According to r2SCAN, Rh5Zn6 in Immm has an ε1 at 633 nm of -5.7 and an optical dielectric constant (imaginary part, 633 nm) of 17.
At the r2SCAN+U level, calcite-type VBO3 shows a C11 of 394 GPa, a C12 of 175 GPa, a C13 of 125 GPa, a C33 of 259 GPa, a C44 of 88.5 GPa and a C14 of 17.5 GPa.
According to r2SCAN+U, TaVO4 in I41md has an electron DOS effective mass of 3.9 m_e, a CB effective density of states at 300 K of 1.9e+20 cm^-3, a gap to the next-higher conduction band in the same spin channel of 0.11 eV, an exchange splitting between the conduction band minima of the two spin channels of 0.73 eV, a mh of 5.1 m_e and a mh* (DOS) of 8.4 m_e.
At the r2SCAN level, Y6Ru5Pt in Immm shows an ε2^inter(3 eV) of 9.3 and an ε2^inter(5 eV) of 9.4.
At the r2SCAN level, LuSF in R-3m shows a conduction-band effective mass of 0.57 m_e.
According to r2SCAN, MnPt6In in Fm-3m has a Mn 3d partial density of states at the Fermi level per eV per Mn atom of 0.30, a Pt 5d partial density of states at the Fermi level per eV per Pt atom of 0.98, an In 5s partial density of states at the Fermi level per eV per In atom of 0.23 and an In 5p partial density of states at the Fermi level per eV per In atom of 0.096.
According to r2SCAN+rVV10, CsTlPbBr6 in P312 has a hull distance of 65 meV atom⁻¹, a crystal binding energy relative to isolated atoms of 2.72 eV atom⁻¹, a mass per unit volume of 4.57 g/cm^3 and an E_form (SOC) of -1.000 eV atom⁻¹.
According to r2SCAN, Mg3AgAl3Ge2 in P-62m has a C_abs/V of a small sphere in water (400–700 nm) of 8.0 μm²/μm³ and a C_abs/V of a small sphere in water (700–1350 nm) of 2.7 μm²/μm³.